* Fe₈Co₇Ni [I4/mmm, tetragonal]: DFT (r2SCAN) density of states within about 0.4 eV of the Fermi energy 0.581 states/eV per atom, spin polarisation near the Fermi level -54.46 %, maximum site-projected spin moment 3.108 μB
* Sc₃Rh₂Pt [P4/mmm, tetragonal], titanium substituting for scandium (Ti_Sc) (next to 4 Pt and 4 Rh), 3.7% Ti-doped: hybrid DFT (HSE06) density of states within about 0.4 eV of the Fermi energy 0.377 states/eV per atom